DFT results

PBEsol predicts that a neutral Hg vacancy (site 1 of 3) in CdHg3Zn2Te6 in P3m1 (36-atom cell, from the pure elements) has a defect formation energy of 1.38 eV.
PET-OMat-S (machine-learned potential) gives a (112̄0)-oriented surface of PtPdSi₄ in #166 (d_slab = 6.5 Å) a surface energy of 0.93 J/m2.